{"formula": "α-strontium cyanamide", "sg": "Pnma, orthorhombic", "case": "(100) surface, outermost layer N, subsurface C", "xc": "r²SCAN", "ESS − EV (filled surface states) [eV]": 0.16, "average surface stress (fxx + fyy)/2 (positive in tension) [N/m]": -0.2}
{"formula": "FeB-type zirconium monogermanide", "case": "(210) surface, outermost layer Ge, subsurface Zr", "xc": "r²SCAN", "E_surf [J m⁻²]": 1.2}